Calculated properties

r²SCAN with independent particles and r²SCAN's gap gives cubic FeZn2H6 (Fm-3m, #225) a high-frequency dielectric constant ε_∞ in the independent-particle approximation of 7.44 and a polarization anisotropy of the absorption onset of 0.00 eV.

r²SCAN+rVV10 with independent particles and HSE06's gap predicts that monoclinic KNbO2F2 (P21/m, #11) (gap: HSE06, wavelength: 589, thickness: 500) has a high-frequency dielectric constant ε_∞ in the independent-particle approximation of 2.90.

r²SCAN with independent particles and HSE06's gap predicts that orthorhombic Hg2GeO4 (Fddd, #70) has a high-frequency dielectric constant ε_∞ in the independent-particle approximation of 4.29, a polarization anisotropy of the absorption onset of 0.43 eV, a theoretical maximum solar cell efficiency for a film 500 nm thick of 5.6 % and an abs. coeff. (589 nm) of 0.00 per μm.

r²SCAN with independent particles and HSE06's gap predicts that tetragonal Ba2MgMoN4 (I-4, #82) has a high-frequency dielectric constant ε_∞ in the independent-particle approximation of 5.92, an Abbe number V_d of 12.6, a polarization anisotropy of the absorption onset of 0.64 eV, a theoretical maximum solar cell efficiency for a film 500 nm thick of 4.5 % and an abs. coeff. (589 nm) of 0.00 per μm.

r²SCAN+rVV10 with independent particles and HSE06's gap predicts that Y6PdBr10 (P-1) has a high-frequency dielectric constant ε_∞ in the independent-particle approximation of 7.78, a polarization anisotropy of the absorption onset of 0.15 eV, a theoretical maximum solar cell efficiency for a film 30 nm thick of 11.4 % and an abs. coeff. (589 nm) of 9.17 per μm.

r²SCAN+rVV10 with independent particles and HSE06's gap gives CuP4S3Br (P-1) a high-frequency dielectric constant ε_∞ in the independent-particle approximation of 5.89, an Abbe number V_d of 12.5, a polarization anisotropy of the absorption onset of 0.13 eV, a theoretical maximum solar cell efficiency for a film 500 nm thick of 3.0 % and an abs. coeff. (589 nm) of 0.00 per μm.

r²SCAN+rVV10 with independent particles and r²SCAN+rVV10's gap gives monoclinic Sr4SiI4 (C2/m, #12) a high-frequency dielectric constant ε_∞ in the independent-particle approximation of 6.21 and a polarization anisotropy of the absorption onset of 0.61 eV.

r²SCAN+rVV10 with independent particles and r²SCAN+rVV10's gap gives tetragonal ordered Mg0.5Cd0.5SnP2 (I-4, #82) a high-frequency dielectric constant ε_∞ in the independent-particle approximation of 9.67 and a polarization anisotropy of the absorption onset of 0.06 eV.

When TiO2 (I41/amd) is measured, the electronic permittivity is 6.25 (anatase, single crystal, from square of refractive index). r²SCAN with independent particles and G0W0's gap gives anatase titanium(IV) oxide a high-frequency dielectric constant ε_∞ in the independent-particle approximation of 5.24.

r²SCAN with independent particles and HSE06's gap gives claudetite II (As2O3) (P21/c) a high-frequency dielectric constant ε_∞ in the independent-particle approximation of 3.60, an Abbe number V_d of 29.8, a polarization anisotropy of the absorption onset of 0.07 eV and an abs. coeff. (589 nm) of 0.00 per μm.

r²SCAN+rVV10 with independent particles and HSE06's gap predicts that orthorhombic Mo3Se2S4 (Amm2, #38) has a high-frequency dielectric constant ε_∞ in the independent-particle approximation of 10.92, a polarization anisotropy of the absorption onset of 0.70 eV, a theoretical maximum solar cell efficiency for a film 500 nm thick of 18.4 % and an abs. coeff. (589 nm) of 12.23 per μm.

r²SCAN+rVV10 with independent particles and r²SCAN+rVV10's gap gives CdSnAsP (I212121) a high-frequency dielectric constant ε_∞ in the independent-particle approximation of 12.72 and a polarization anisotropy of the absorption onset of 0.18 eV.